Simulation summary

Within SCAN+rVV10, Bi4SeS2Te3 (Pm, No. 6) is found to have a heat of formation of -0.3 eV/atom.
YMn3AlGa3O12 (R-3, No. 148) was studied in r²SCAN (remark: not the ground state), where its heat of formation equals -2.4 eV/atom.
Ir2Al8Ge (C2/m, No. 12) was studied in WC (remark: doubtful: it includes the strain energy of another functional's geometry), where its heat of formation equals -0.5 eV/atom.
Within r²SCAN, Sc2CuGe2 (C2/m, No. 12) is found to have a heat of formation of -0.7 eV/atom.
KNa2AsO4 (I-42m, No. 121) was studied in SevenNet-0 (machine-learned potential), where its heat of formation equals -1.8 eV/atom.
Within MS-B86bl, Sr2OTe (Cmcm, No. 63) (remark: doubtful: it includes the strain energy of another functional's geometry) is found to have a heat of formation of -2.1 eV/atom.
Tl2MnBrCl5 (I4mm) was studied in PET-OMat-S (machine-learned potential), where its heat of formation equals -1.1 eV/atom.
Within PET-OMat-S (machine-learned potential), Ti6Fe2Co3Ir (I4mm, No. 107) is found to have a heat of formation of -0.5 eV/atom.
Within MACE-MPA-0 (machine-learned potential), Ni5Co2Cu4 (Cm, No. 8) is found to have a heat of formation of 0.1 eV/atom.
Nb6Co5Rh (C2/m, No. 12) was studied in MACE-MPA-0 (machine-learned potential), where its heat of formation equals -0.1 eV/atom.
Cd5S2Se3 (Cm) was studied in GGA-PBEsol, where its heat of formation equals -0.6 eV/atom.
Au2N4TeSe (P1, No. 1) was studied in r2SCAN+rVV10 (remark: doubtful: it includes the strain energy of another functional's geometry), where its heat of formation equals 0.0 eV/atom.